Calculated properties

r2SCAN predicts that WFeP8 (P-31c, #163) has an intraband plasma frequency of 1.38 eV, a vF,rms of 2.33 ×10⁵ m/s, an electrical resistivity times electron MFP of 81.8 ×10⁻¹⁶ Ω m², a minimum plasma frequency of 1.33 eV, a maximum plasma energy ħω_p of 1.41 eV and a ρλ along the most favorable axis of 77.3 ×10⁻¹⁶ Ω m².